Calculated properties

Compound  Symmetry  Case  Theory  Remark  Result
V_N near the Al0.5Ga0.5N/GaN(0001) interface, with the Al0.5Ga0.5N pseudomorphic  -  GaN (0001) Ga-face against Al0.5Ga0.5N, interface 1, 1.6 Å into GaN, site bonded to 4 Ga  HSE06  one site in one model; this method missed its lab check  mass-weighted displacement ΔQ between charge states +3 and +1 7.5 amu^½ Å
wurtzite AlN  P63mc  C on N's site next to C on N's site, in its lowest form at each charge  DD-r2SCAN  not checked against measurements  relaxation volume in charge state -1 with the Fermi level at the valence band maximum 7.8 Å3; relaxation volume in charge state -1 with the Fermi level at the conduction band minimum 0.8 Å3; rate of change of the formation energy with equibiaxial tensile strain in (001), charge -1, Fermi level at the top of the valence band -329 meV/%; strain derivative of the defect formation energy for uniaxial stress along [100] (tensile strain positive), charge state -1, E_F at the VBM, minimum over defect orientations -124 meV/%; strain coefficient of the formation energy (tension positive) for uniaxial loading along [100] with free lateral relaxation, most positive over orientations, charge -1, Fermi level at E_V -113 meV/%
bare anatase-phase TiO2 (101) substrate  -  surface Ti atom (bonded to 5 O, and to F of the adsorbate; 0.6 Å below the adsorbate-free surface's top heavy atom) beside reacted ClF3 (split into ClF2 (on O) and F (on Ti)), θ = 0.86 nm⁻²  HSE06 ΔSCF on r2SCAN+rVV10 geometries  its lab check passed, but had no case like this; its calibration, in a metal, may not carry over; other products may be lower; less sure, as electrons probably drifted into a level that the hole pulls down; less sure for a transition metal in a compound  E_B(Ti 2p3/2) (adsorbate-free surface E_vac = 0, calibrated to one experimental line) 464.08 eV
Sc at the Σ5 (210)[001] symmetric tilt grain boundary in fcc Ir  -  substituting for Ir 2.8 Å from the boundary plane, one solute atom per 0.83 nm²  r2SCAN  this method missed its lab check  E_seg vs. substitutional solute in bulk Ir (E_seg < 0: segregation favored) -0.22 eV
Mg/Nb-codoped HfO2 in the antipolar Pbca phase, 3.12 cation% Mg and 6.25 cation% Nb  -  fully relaxed Hf29Nb2MgO64 supercell, one special quasi-random structure  r2SCAN+rVV10  -  volume per cation 32.67 Å3
bare Ti(0001)  -  reaction WF6 → WF5* + F* (dissociative adsorption), 1.19 nm² cell  rev-vdW-DF2//r2SCAN+rVV10  not checked against measurements; its electronic state is in doubt; may bind too weakly, as it quenches the slab's magnetism in r2SCAN+rVV10; r2SCAN+rVV10's magnetism here may be an artefact  E_ads before reaction (negative = bound) -2.41 eV
HfZrO4 (HZO)  Pc, monoclinic  complex formed by lanthanum substituting for hafnium and yttrium substituting for hafnium, polar orthorhombic phase, Hf and Zr in alternate (001) planes, charge -1, spin 1/2, about C1 symmetry, nucleus: Zr with 7 O at 2.04 to 2.30 Å, 4.04 Å from the atom with the most spin  PBEsol on HSE06 geometries  this charge is never the stable one  ⁹¹Zr quadrupole coupling constant C_Q 22.9 MHz; ∫(ρ↑ − ρ↓) dV over the atom's Voronoi cell 0.009 electrons
Si–N bond cleavage by F⁻ in the silicon nitride cluster model Si(NH2)2(OH)-NHSiH3 in aqueous solution  -  plus 6 explicit H2O, etchant conc. 1 M, proceeding associatively  ωB97M-V/SMD//B3LYP-D4  this method missed its lab check; ωB97M-V's Si-N barriers are far below those from measured etch rates  gas-phase electronic term ΔE‡_gas of the Gibbs energy of activation at 25 °C -38.5 kJ/mol; continuum solvation contribution to ΔG‡ at 25 °C 35.9 kJ/mol; ZPE correction to the activation free energy at 25 °C 0.0 kJ/mol; thermal enthalpy contribution to ΔG‡ at 25 °C -0.9 kJ/mol; activation entropy term −TΔS‡ at 25 °C 55.2 kJ/mol
gas-phase dissociation Te(NH2)(OtBu)⁻ → Te(NH2)⁻ + OtBu  -  -  ωB97M-V//ωB97X-D3(BJ)  not checked against measurements  fragmentation energy at 0 K 1.45 eV
amorphous ZrO2 on amorphous Al2O3  -  O atom (bonded to 1 Al at 1.86 Å and 2 Zr at 2.09 to 2.14 Å; 0.3 Å from the defect's centre; 0.1 Å into the amorphous ZrO2 from the interface) at an O vacancy (charge +2; 0.1 Å into the amorphous Al2O3 from the interface) in a stack  HSE06 ΔSCF  atoms' shifts narrowly missed their lab check; one small model of the interface; includes a wider rearrangement of the stack; atoms move off their sites; the defect has rebonded away from its first site  O 1s chemical shift relative to the same atom in the absence of the defect 1.58 eV
the gas-phase dissociative electron attachment e⁻ + BMe2(Me-amd) → BMe2 + Me-amd⁻  -  Me-amd: N,N'-dimethylacetamidinato  B2GP-PLYP-D3(BJ)//ωB97X-D3(BJ)  not checked against measurements  thermodynamic threshold (T = 0 K) 3.40 eV
bare α-Al2O3(1-102) slab  -  ordered monolayer of the amine C8H19N (R-NH2 → RNH2*, R = octyl), Γ = 4.11 molecules nm⁻², 1/cell  optB88-vdW on rev-vdW-DF2 geometries  not checked against measurements  energy change per molecule on reaction of the gas with the uncoated surface (negative if energy is released) -2.67 eV
wurtzite ZnO with Ca on 25% of the cation sites  -  (0001) film at -2% biaxial strain, one quasi-random Zn36Ca12O48 cell, single domain  r2SCAN+rVV10  this method missed its lab check  out-of-plane d33,f of a substrate-clamped film 8.97 pm/V
gas-phase ligand-exchange reaction Co(CH2CHCH2)(CO)3 + SiH2I2 → CoI(CO)3 + SiH2ICH2CHCH2  -  -  PW6B95-D3(BJ)//ωB97X-D3(BJ)  not checked against measurements  Δ‡H at 298 K (triplet PES, referenced to separated reactants) 94.7 kJ/mol
Ge3N4 (germanium nitride)  P6_3/m, hexagonal  β-Si3N4 type, [2-1-10] tension, other stress components relaxed  r2SCAN  -  transverse strain ε_⊥ orthogonal to [0001] and the load under an applied tensile strain of 1% -0.5 %; transverse strain ε_⊥ orthogonal to [0001] and the load under an applied tensile strain of 2.5% -1.2 %; transverse strain ε_⊥ orthogonal to [0001] and the load under an applied tensile strain of 5% -2.3 %; transverse strain ε_⊥ orthogonal to [0001] and the load under an applied tensile strain of 7.5% -3.5 %; transverse strain ε_⊥ orthogonal to [0001] and the load under an applied tensile strain of 10% -4.6 %; transverse strain ε_⊥ orthogonal to [0001] and the load under an applied tensile strain of 12.5% -5.6 %
α-quartz SiO2(0001) with a surface F density of 9.7 nm⁻²  -  etch step (*O)SiF3 + CH3F(g) → *OCH3 + SiF4(g) (CH3F breaking the last Si-O back bond; once the site has reacted with 1 HF), lateral cell size: 1.44 nm²  RPBE//r2SCAN+rVV10  not checked against measurements; other bonds change too  overall reaction energy (isolated reactants to isolated products) -0.49 eV; energy of reaction from infinitely separated reactants to surface-bound products prior to desorption 0.13 eV; desorption energy of the gas-phase product -0.61 eV
Mn adatom on freestanding h-BN monolayer with a B vacancy, biaxially stretched by 6%  -  -  r2SCAN+rVV10  this method missed its lab check  energy of the lowest-energy site referenced to the adatom on the pristine sheet -8.43 eV; energy at the top of the pass-through path measured from the adatom state on the pristine monolayer -8.42 eV
an extra Mn atom in hydrogenated amorphous silicon nitride (SiN:H) with 20% H  -  charge +2, mean over cells' lowest sites  r2SCAN  this method missed its lab check; the glass is a bond-switching model; the guest binds to a flaw of the glass in some cells  shortest Mn–X distance (X = any atom) 2.06 angstrom
the second transition state in the aqueous oxidation of the Si-H bond of Si(SiH3)3-H (a cluster model of silicon) by HO2⁻  -  no further explicit waters, etchant at 1 mol/L, multistep oxidation; at this point: H-O forms, Si-H breaks and O-O breaks  B3LYP-D4/C-PCM  -  Si–H distance to the leaving group 1.610 angstrom; magnitude of the unstable-mode frequency 733 cm⁻¹
TiAlN2  I4_1/amd, tetragonal  vacancy-assisted cadmium migration, alloy with ordered site occupancy, diffusing atom at a N lattice site, forming a pair with a missing N atom  PBEsol on r2SCAN geometries  the same calculation in r2SCAN missed its lab check; diffusion in real samples may be far faster  activation energy of diffusion with equilibrium vacancies, referenced to N2 6.14 eV
CuAu-I ordered InGaAs2  P-4m2  Si on In's site next to interstitial H, In and Ga in alternate (001) planes (the real alloy is mostly random), charge 0  r2SCAN  -  avg. Bader charge (3 As sites, 2.5 Å from defect center) -0.75 e; In Bader charge (one atom, 3.1 Å from the defect center) 0.73 e; avg. Bader charge (2 Ga sites, 3.1 Å from defect center) 0.69 e; As Bader charge (one atom, 3.6 Å from the defect center) -0.69 e; average Bader charge of 2 As atoms 3.7 Å from the defect center (lower-valued of 2 types at that distance) -0.69 e; q_Bader(As) for one atom 3.7 Å from the defect center (higher of 2 distinct values at this distance) -0.63 e
thermal ALD of IrSi on Si-terminated IrSi(011) (axes b < a < c) from Ir(EtCp)(cod), then SiH2Cl2  -  doses: 10 Pa for 2 s then 100 Pa for 10 s, with 5 s purges, cod: 1,5-cyclooctadiene  a mean-field microkinetic model on optB88-vdW//rev-vdW-DF2 (worse than guessing on published processes)  this model missed its lab check; growth from the precursor alone may be false; the model has no sink for the precursor's carbon, so any that stays limits growth; some by-products' volatility is assumed; no growth of IrSi; that may be false, as this functional puts deposition too far uphill  net growth per cycle (GPC) of Ir at 100 °C 0.00 atoms/nm²; net growth per cycle (GPC) of Si at 100 °C 0.00 atoms/nm²
S adsorbed on clean Ge(100)-p(2×2) with tilted dimers, 3.1 atoms/nm²  -  in-plane supercell area: 1.28 nm2  r2SCAN+rVV10  a rebuilt layer, which a real surface needn't reach; from a provisional projection  S-Ge ICOHP (avg.), added S attached to 2 Ge -4.99 eV; ICOBI bond index of the S–Ge bonds, averaged over added S with Ge coordination number 2 0.86
non-crystalline Ga-Zn oxide of metal composition Ga:Zn = 2:1  -  O atom (bonded to 2 Ga and 1 Zn; 3.70 Å from the defect) at an O vacancy (charge 0; the missing O was bonded to 3 Ga; nearest metals Ga at 1.6 Å, Ga at 1.7 Å, Zn at 3.4 Å, Zn at 3.4 Å and Ga at 3.5 Å)  LAK on r2SCAN geometries  such values missed their lab check; a learned potential made the glass; includes a lasting rearrangement of the glass  ¹⁷O QCC (C_Q) 5.50 MHz